Simulation summary

r2SCAN+U gives CrO2 in Pnma an αs (opaque sample) of 70 %, a visible light transmittance of a 10 nm film of 82 %, a spectral width of the hyperbolic regime of 0.00 eV and an average imaginary part of the interband relative permittivity (800–2500 nm) of 14.

r2SCAN gives Lu2PtSi in Amm2 an imaginary part of the interband dielectric function at 0.5 eV of 37, an imaginary part of the interband dielectric function at 0.75 eV of 33, an imaginary part of the interband dielectric function at 1 eV of 34, an imaginary part of the interband dielectric function at 1.25 eV of 28, an imaginary part of the interband dielectric function at 1.5 eV of 23 and an imaginary part of the interband dielectric function at 2 eV of 20.

r2SCAN predicts that Sr5Ga2Al3Sn in P-6m2 has an imaginary part of the interband dielectric function at 0.5 eV of 21, an imaginary part of the interband dielectric function at 0.75 eV of 13, an imaginary part of the interband dielectric function at 1 eV of 18, an imaginary part of the interband dielectric function at 1.25 eV of 27, an imaginary part of the interband dielectric function at 1.5 eV of 28 and an imaginary part of the interband dielectric function at 2 eV of 21.

r2SCAN gives La3Ni2As2N3 in I4/mmm a formation energy from the elements of -1.13 eV per atom.

r2SCAN with spin–orbit coupling gives Nb6Cr5Mn in Immm a MAE density of 0.036 MJ/m³, a magnetocrystalline anisotropy energy of 0.0066 meV per magnetic atom and a spin magnetisation of 0.24 T.

r2SCAN predicts that Ba2PdAu2 in C2/m has an atomic volume of 30.0 Å3/atom.

r2SCAN shifted to the HSE06 gap predicts that RbZn2(HPO4)(PO4) in P-1 has a long-wavelength limit of the optical refractive index n∞ of 1.53, a high-frequency dielectric constant ε∞ of 2.34, a refractive index at 589 nm of 1.54, a long-wavelength birefringence of 0.020, a Δn at 589 nm of 0.021 and an Abbe number Vd of 73.

r2SCAN+rVV10 shifted to the HSE06 gap gives C13H15ClMoO3 in P-1 a long-wavelength limit of the optical refractive index n∞ of 1.85, a high-frequency dielectric constant ε∞ of 3.41, a refractive index at 589 nm of 1.91, a long-wavelength birefringence of 0.103, a Δn at 589 nm of 0.126 and an Abbe number Vd of 15.